Calculated properties

transition-state theory on rev-vdW-DF2//r2SCAN+rVV10 run on RuAl(110) at a terrace Cl density of 1.0 per nm², etch step *RuCl + *Cl → RuCl2(g) (the Ru is an adatom, and takes Cl from the terrace), 1.00 nm² cell (remark: not checked against measurements; a higher saddle may lie on the way; a lower path may exist; its electronic state is in doubt; r2SCAN+rVV10's magnetism here may be an artefact; the products lie above the transition state) finished: log10[k(25 °C)/s⁻¹] for crossing the barrier = -1.3, log10[k(250 °C)/s⁻¹] for crossing the barrier = 4.6, log10[k(600 °C)/s⁻¹] for crossing the barrier = 7.7